[r2SCAN] (111) Mg3Cr2Al18 surface (Fd-3m), outermost layer Mg, subsurface 3 Al: work function φ = 4.07 eV
[r2SCAN] (11-2) Sc6CP2Se3 surface (C2/m), outermost layer Sc, subsurface Sc4CP2Se3: work function φ = 3.45 eV
[r2SCAN] LaAuGa (Imm2), (101) surface, ending in half a plane of Au over La: work function φ = 3.55 eV
[r2SCAN] (11-26) Ca3Pd2 surface (R-3), outermost layer Ca3Pd, subsurface Ca3Pd4: work function φ = 2.87 eV